Calculated properties

With r2SCAN+rVV10, we obtain for an MFM capacitor at V = 0 (film: Pca21 Hf0.5Zr0.5O2 (001), both electrodes: Mo (110)) (8 cation planes thick, ordered alloy, bcc Mo strained to fit the film, abrupt single-domain model, polarization counted from cubic fluorite, with Mg in place of all the outermost cations and 1 O removed for each outermost cation at its top interface, polarized toward the top interface, at the interface that the polarization points away from) (remark: not checked against measurements; the film became distorted at an interface) a number of contacts from film O to electrode Mo, normalized by interface area of 18.9 per nm², a minimum distance between O in the film and Mo in the electrode of 2.06 angstrom, a mean contact distance d(O_film–Mo_electrode) of 2.18 angstrom, a number of contacts from film Hf to electrode Mo, normalized by interface area of 12.6 per nm², a minimum distance between Hf in the film and Mo in the electrode of 2.95 angstrom and a mean contact distance d(Hf_film–Mo_electrode) of 3.43 angstrom.